Computed values

orthorhombic Bi1 In1 Y2 (space group Cmcm, #63) / r2SCAN+rVV10 (remark: metallic, and in good metals electrons carry most of the heat) / Pugh ratio (K/G) 1.74 / longitudinal sound velocity v$_L$ 3.89 km/s / v$_t$ 2.22 km/s / mean sound velocity v$_m$ 2.46 km/s / Debye temperature T$_D$ 237 K / theoretical minimum κ$_L$ 0.48 W m-1 K-1
orthorhombic Au4 Ba3 Bi4 (space group Immm, #71) / r2SCAN+rVV10 / unscreened Drude ħω_p 2.17 eV / smallest principal Drude plasma energy ħω_p 1.28 eV / lowest plasmon energy 10.62 eV / solar absorptance of an opaque sample 51 % / daylight transmission at 10 nm thickness 28 % / width of the photon-energy range with hyperbolic dispersion 0.17 eV
monoclinic Ba2 Mn1 O6 Ru1 (space group C2/m, #12) / r2SCAN+U / electron effective mass 2.90 m_0
hexagonal Au1 Bi1 C2 Y4 (space group P$\bar{6}$m2, #187) / r2SCAN / bulk modulus B$_0$ 86 GPa
hexagonal ytterbium manganite (space group P6$_3$cm, #185) / r2SCAN+U shifted to the HSE06 gap / ordinary-ray index of refraction at a wavelength of 589 nm 2.18 / RI at 589 nm (along c) 2.27
monoclinic Cs1 Ge1 O1 S2 Tl1 (space group C2/m, #12) / r2SCAN+rVV10 / n(Ge 4s) per atom summed over filled states 0.9 / DOS-weighted average of E − E$_{VBM}$ over occupied Ge 4s states -8.97 eV / n(Ge 4p) per atom summed over filled states 1.4 / DOS-weighted average of E − E$_{VBM}$ over occupied Ge 4p states -4.55 eV / n(O 2p) per atom summed over filled states 5.0 / DOS-weighted average of E − E$_{VBM}$ over occupied O 2p states -3.54 eV
tetragonal Ba1 In1 (space group I4/mmm, #139) / r2SCAN / average Bader volume per Ba atom 31.7 Å3 / average Bader volume per In atom 43.4 Å3
rhombohedral Au1 Ga12 Zn6 (space group R$\bar{3}$, #148) / r2SCAN / first-neighbor distance r(Zn–Ga) 2.57 angstrom / first-neighbor distance r(Au–Ga) 2.62 angstrom
monoclinic Co1 Ni2 S6 (space group C2/m, #12) / r2SCAN+rVV10 / magnetization M 0.00 μB/atom
monoclinic C$_{17}$H$_{18}$N$_2$O (space group P2$_1$, #4) / r2SCAN+rVV10 / formation energy per atom -0.07 eV atom⁻¹
tetragonal Au8 Ga4 La1 (space group I4/mmm, #139) / r2SCAN / La 5d partial density of states at the Fermi level per eV per La atom 0.71 / La 4f partial density of states at the Fermi level per eV per La atom 0.073 / Au 5d partial density of states at the Fermi level per eV per Au atom 0.10 / Ga 4s partial density of states at the Fermi level per eV per Ga atom 0.11 / Ga 4p partial density of states at the Fermi level per eV per Ga atom 0.30
tetragonal Mg9 Pd2 Sr1 (space group I4$_1$/amd, #141) / r2SCAN / n(Pd 4d) per atom summed over filled states 9.7 / E$_F$-referenced center of mass of the occupied Pd 4d partial DOS -3.12 eV
orthorhombic La3 Mg1 O1 (space group Cmmm, #65) / r2SCAN+rVV10 / DOS at the Fermi level 0.78 per eV per atom
tetragonal Al1 Pt2 Zn1 (space group P4/mmm, #123) / r2SCAN / first-neighbor distance r(Pt–Al) 2.62 angstrom / first-neighbor distance r(Pt–Zn) 2.73 angstrom
trigonal Br6 Cu1 Np1 Tl1 (space group P$\bar{3}$1c, #163) / r2SCAN+U+rVV10 / magnetization M 0.33 μB/atom
monoclinic O6 Ra3 Rh1 (space group C2/m, #12) / HSE06 / computed smallest direct gap 1.57 eV
SrNiZn3 (space group Cmcm) / r2SCAN / L* 80 / CIE a* 1 / colour coordinate b* 2 / C* (CIELAB color) 2
Ag3TiS4 (space group P-43m) / r2SCAN+rVV10 / formation energy per atom -0.52 eV atom⁻¹
orthorhombic manganese selenate (space group Pnma, #62) / r2SCAN+U / largest spin magnetic moment in an atom-centered sphere 4.19 μB / avg. spin splitting (VBM − 1 eV to VBM) 0.006 eV / mean spin-splitting energy over the first 1 eV of the unoccupied bands 0.030 eV / altermagnetic stabilisation energy, min E$_{other}$ − min E$_{AM}$ 2.2 meV per magnetic atom [lab value: ordered moment = 4.95 μB (β, ZnSO4 type, for Mn, 5 K, neutron diffraction)]
tetragonal Br4 Cs2 F2 Hf1 (space group I4/mmm, #139) / r2SCAN+rVV10 shifted to the HSE06 gap / photon energy hν at the 1 per micron onset of direct absorption 4.81 eV / computed E$_{onset}$ − E$_g$ 0.29 eV / photon energy hν at the 10 per micron onset of direct absorption 4.92 eV / α at 589 nm (direct transitions only) 0.00 per μm / η$_{max}$ of an ideal 0.5 μm thick solar cell (direct transitions only) 0.0 %
monoclinic Ba1 O8 Pt1 V2 (space group C2/m, #12) / r2SCAN + spin-orbit coupling / valence-band spin-splitting energy 0.00 meV / valence-band spin-splitting coefficient α 0.00 eV Å / conduction-band spin splitting 0.00 meV / spin-splitting parameter α of the conduction band 0.00 eV Å
tetragonal Ba2 Ga3 Sn4 Zn1 (space group P$\bar{4}$m2, #115) / r2SCAN / unscreened Drude ħω_p 4.82 eV / smallest principal Drude plasma energy ħω_p 1.37 eV / lowest plasmon energy 11.58 eV / solar absorptance of an opaque sample 38 % / daylight transmission at 10 nm thickness 15 % / width of the photon-energy range with hyperbolic dispersion 0.38 eV
monoclinic Cu3 Ir2 Zn4 (space group C2/m, #12) / r2SCAN (remark: metallic, and in good metals electrons carry most of the heat) / Pugh ratio (K/G) 3.96 / longitudinal sound velocity v$_L$ 4.42 km/s / v$_t$ 1.92 km/s / mean sound velocity v$_m$ 2.17 km/s / Debye temperature T$_D$ 275 K / theoretical minimum κ$_L$ 0.83 W m-1 K-1
rhombohedral Ni7 Th2 (space group R$\bar{3}$m, #166) / r2SCAN / n(Th 6d) per atom summed over filled states 3.1 / E$_F$-referenced center of mass of the occupied Th 6d partial DOS -3.12 eV / n(Th 5f) per atom summed over filled states 0.7 / E$_F$-referenced center of mass of the occupied Th 5f partial DOS -2.05 eV / n(Ni 3d) per atom summed over filled states 8.8 / E$_F$-referenced center of mass of the occupied Ni 3d partial DOS -2.04 eV